{"formula": "C6HCl6N", "sg": "Pbcm", "xc": "r2SCAN+rVV10", "absolute value of eQV_zz/h at the nitrogen nucleus [MHz]": 4.64, "maximum nitrogen nuclear quadrupole resonance (NQR) frequency [MHz]": 3.51}
{"formula": "Cu2Pd2V", "sg": "C2/m", "xc": "DFT-r2SCAN", "elastic stiffness C44 [GPa]": 99.3, "elastic stiffness C55 [GPa]": 55.3, "elastic stiffness C66 [GPa]": 99.0, "elastic stiffness C15 [GPa]": 21.1, "elastic stiffness C25 [GPa]": 8.8, "elastic stiffness C35 [GPa]": -23.4}
{"formula": "SnZnCaF6", "sg": "P312", "xc": "DFT-r2SCAN", "electron effective mass m* [mₑ]": 0.71}
{"formula": "PN4H8At", "sg": "P4/nbm", "xc": "r2SCAN+rVV10 shifted to the HSE06 gap", "ordinary index no at 589 nm (E ⊥ c)": 1.78, "index of refraction for c-polarized light (589 nm)": 1.71}
{"formula": "AcPmS3", "sg": "Pnma", "xc": "DFT-HSE06", "remark": "4f levels left out", "theoretical band gap Eg [eV]": 1.83}
{"formula": "Ga2Sc3", "sg": "I4/mcm", "xc": "DFT-r2SCAN", "plasma frequency ωp [eV]": 1.27, "root-mean-square Fermi velocity [×10⁵ m/s]": 2.11, "ρλ [×10⁻¹⁶ Ω m²]": 73.8, "ωp,min [eV]": 0.88, "plasma frequency along the direction where it is highest [eV]": 1.80, "product of resistivity and electron mean free path along the most favourable axis [×10⁻¹⁶ Ω m²]": 39.1}
{"formula": "C10H8CoN6O4S2", "sg": "P-1", "xc": "r2SCAN+rVV10", "mh* along [11−1] [mₑ]": 0.77, "hole eff. mass (7° from [101]) [mₑ]": 17}
{"formula": "UN2", "sg": "Fm-3m", "xc": "DFT-r2SCAN", "electron effective mass m* [mₑ]": 0.91}
{"formula": "β-HfNBr", "sg": "R-3m", "xc": "r2SCAN+rVV10", "EFG Vzz (Hf) [×10²¹ V/m²]": 10.5, "EFG asymmetry (Hf)": 0.00, "absolute value of eQV_zz/h at the hafnium nucleus [MHz]": 857, "maximum hafnium nuclear quadrupole resonance (NQR) frequency [MHz]": 184, "EFG Vzz (N) [×10²¹ V/m²]": -0.94, "EFG asymmetry (N)": 0.00}
{"formula": "MgGd2Ge2", "sg": "P4/mbm", "xc": "DFT-r2SCAN", "ρλ along the worst axis [×10⁻¹⁶ Ω m²]": 87.2}
{"formula": "Au2CeNaP2", "sg": "P-3m1", "xc": "DFT-r2SCAN", "3p orbital population per P atom (occupied states)": 4.0, "phosphorus 3p band centre (filled states only, Fermi level at zero) [eV]": -3.54}
{"formula": "Ag3F4", "sg": "R-3m", "xc": "DFT-HSE06", "magnitude of the largest Ag magnetic moment within atomic spheres [μ_B]": 0.30, "magnitude of the largest F magnetic moment within atomic spheres [μ_B]": 0.14}
{"formula": "CaYSc", "sg": "C2/m", "xc": "DFT-r2SCAN", "plasma frequency ωp [eV]": 1.50, "root-mean-square Fermi velocity [×10⁵ m/s]": 1.71, "ρλ [×10⁻¹⁶ Ω m²]": 43.0, "ωp,min [eV]": 0.95, "plasma frequency along the direction where it is highest [eV]": 1.81, "product of resistivity and electron mean free path along the most favourable axis [×10⁻¹⁶ Ω m²]": 31.8}
{"formula": "Al3NiSc3Si2", "sg": "P-62m", "xc": "DFT-r2SCAN", "formation enthalpy [eV per atom]": -0.77}
{"formula": "Sr3Tl2Cl8", "sg": "C2/m", "xc": "r2SCAN+rVV10", "EFG Vzz (Tl) [×10²¹ V/m²]": -2.65, "EFG asymmetry (Tl)": 0.68}
{"formula": "VB3", "sg": "C2/m", "xc": "DFT-r2SCAN", "ρλ along the worst axis [×10⁻¹⁶ Ω m²]": 34.2}